Crystal  Case  Method  Remark  Result
bare Ir(111)  Si atom (in C3H9Si; bonded to 3 C, and to Ir of the surface) of reacted SiMe3Cl (split into C3H9Si (on Ir) and Cl (on Ir)), coverage 0.98 per nm²  PBEsol ΔSCF on r2SCAN+rVV10 geometries  not checked against measurements; other products may be lower  core-level Si 2p3/2 binding-energy shift (relative to Si bonded to 3 C and Cl in gaseous SiMe3Cl, after adding the adsorbate-free surface's work function) -2.33 eV
silanol-terminated SiO2 (α-cristobalite, (101) face) with 4.9 single ≡Si–OH sites per nm²  Si atom (in C3H8ClOSi; bonded to O, C and Cl, and to O of the surface) of the adsorbed product of the step O-Si(nPr)Cl2* + H2O → O-Si(nPr)Cl(OH)* + HCl (earlier: Si(nPr)Cl3 binds at O-H and loses Cl as HCl), surface coverage 0.61 nm⁻²  HSE06 ΔSCF on r2SCAN+rVV10 geometries  not checked against measurements; the product may have lower forms  core-level Si 2p3/2 binding-energy shift (relative to Si bonded to C and 3 Cl in gaseous Si(nPr)Cl3) -0.93 eV
hydroxylated α-Al2O3(0001) termination with 15.3 μ-OH/nm²  Si atom (bonded to 2 H and 2 I, and to O of the surface) of intact adsorbed SiH2I2, surface coverage 0.73 nm⁻²  PBEsol ΔSCF on r2SCAN+rVV10 geometries  not checked against measurements  core-level Si 2p3/2 binding-energy shift (relative to Si bonded to 2 H and 2 I in gaseous SiH2I2) -2.18 eV
clean W(110)  Si atom (in C6H15NSi; bonded to 2 H and N, and to 3 W of the surface) of reacted SiH3(NiPr2) (split into C6H16NSi (on W) and H (on W)), surface coverage 0.88 nm⁻²  RPBE ΔSCF on r2SCAN+rVV10 geometries  not checked against measurements; other products may be lower  core-level Si 2p3/2 binding-energy shift (relative to Si bonded to 3 H and N in gaseous SiH3(NiPr2), after adding the adsorbate-free surface's work function) -1.26 eV